First-principles data

According to GGA-PBE, CePrAl2O6 [R32] has a formation energy from the elements of -3.18 eV/atom.
At the r²SCAN level, AlNb3O6 [P63/mcm] shows a formation energy from the elements of -2.71 eV/atom.
According to r²SCAN, Na3ScO2(N3)2 [R-3m] has a formation energy from the elements of -1.10 eV/atom.
At the r2SCAN+U level, Sr3Co2O4Cl2 [I4/mmm] shows a formation energy from the elements of -2.35 eV/atom.
At the HSE06+D3 level, CsTlO2 [R-3m] shows a formation energy from the elements of -0.98 eV/atom.
According to r²SCAN, LiYZrO4 [Cmc21] has a formation energy from the elements of -3.37 eV/atom.
According to r2SCAN+D4, OH2SeCl4 [P1] has a formation energy from the elements of -0.65 eV/atom.
According to HSE, ZnAl2TiN4 [R3m] has a formation energy from the elements of -1.20 eV/atom.